PET-OMat-S (machine-learned potential) gives RuIr (space group P-6m2) (-1% biaxial strain in the (0001) plane) an elastic strain energy of 5.604 meV per atom and a mean in-plane normal stress in the tension-positive convention of -6.332 GPa.
DFT (PBEsol) predicts that ordered Sc$_{0.8}$Al$_{0.2}$N (space group R-3m) (+1.2% [0001] uniaxial strain) has an elastic strain energy of 1.958 meV per atom and a longitudinal stress in uniaxial tension (+) or compression (−) of 5.153 GPa.
PBE+D3(BJ) gives ordered NaCl$_{0.5}$Br$_{0.5}$ (space group R-3m) (+2% equibiaxial strain in (10-10), other strain components zero) an elastic strain energy of 3.316 meV per atom and a mean in-plane normal stress in the tension-positive convention of 1.051 GPa.
optB88-vdW gives Li$_{3}$NbS$_{4}$ (space group P-43m) (ε$_{biax}$ = +1.5% in the (001) plane) an elastic strain energy of 1.243 meV per atom and a mean in-plane normal stress in the tension-positive convention of 0.483 GPa.
r²SCAN+D3(BJ) predicts that GeSnS3Se (space group P3m1) (-4.5% biaxial strain in the (0001) plane, other dimensions held) has an elastic strain energy of 55.53 meV per atom and a mean in-plane normal stress in the tension-positive convention of -9.760 GPa.
DFT-LDA predicts that Fe2CoNiB2 (space group Fmm2) (+2.25% biaxial strain in the (001) plane) (remark: doubtful) has an elastic strain energy of 9.127 meV per atom.
r2SCAN meta-GGA gives In2Ga5As7 (space group P1) (-2.4% biaxial strain in the (100) plane) an elastic strain energy of 12.74 meV per atom and a mean in-plane normal stress in the tension-positive convention of -3.541 GPa.
PBE+D3 predicts that ordered Mg$_{0.5}$Zn$_{0.5}$O (space group R-3m) (ε$_{biax}$ = +2.4% in the (0001) plane) has an elastic strain energy of 11.25 meV per atom and a mean in-plane normal stress in the tension-positive convention of 7.331 GPa.
PET-OMAD-S (machine-learned potential) predicts that Nb3NiZn (space group I4mm) (+1.6% uniaxial strain along [100]) has an elastic strain energy of 0.884 meV per atom and a longitudinal stress in uniaxial tension (+) or compression (−) of 1.115 GPa.
CHGNet 0.3.0 (machine-learned potential) gives calcite LuBO3 (space group R-3c) (-1% biaxial strain in the (0001) plane) an elastic strain energy of 1.708 meV per atom and a mean in-plane normal stress in the tension-positive convention of -2.339 GPa.
PET-OMAD-S (machine-learned potential) predicts that fluorite-type CoSi2 (space group Fm-3m) (-0.75% biaxial strain in the (111) plane) has an elastic strain energy of 1.645 meV per atom and a mean in-plane normal stress in the tension-positive convention of -2.745 GPa.
rigid-ion Morse (force field) predicts that ScAlSi$_{2}$O$_{7}$ (space group C2) (ε$_{biax}$ = +0.75% in the (100) plane) has an elastic strain energy of 1.089 meV per atom and a mean in-plane normal stress in the tension-positive convention of 2.166 GPa.
PET-MAD-S 1.6 (machine-learned potential) predicts that Pb$_{2}$AlNbO$_{6}$ (space group P4/mmm) (+2% [110] uniaxial strain) has an elastic strain energy of 3.812 meV per atom and a longitudinal stress in uniaxial tension (+) or compression (−) of 4.975 GPa.
PET-OMat-S (machine-learned potential) gives Hf$_{3}$SnO$_{8}$ (space group Amm2) (-1.5% [001] uniaxial strain) an elastic strain energy of 1.860 meV per atom and a longitudinal stress in uniaxial tension (+) or compression (−) of -3.579 GPa.
PET-OMat-S (machine-learned potential) predicts that double perovskite barium iron molybdate (space group Fm-3m) (uniaxially strained by +1.5% along [111], zero transverse strain) has an elastic strain energy of 1.901 meV per atom and a longitudinal stress in uniaxial tension (+) or compression (−) of 2.886 GPa.
AM05 gives ordered FeSe$_{0.75}$Te$_{0.25}$ (space group Pmm2) (ε$_{biax}$ = +2% in the (001) plane) (remark: doubtful: it includes the strain energy of another functional's geometry) an elastic strain energy of 3.534 meV per atom.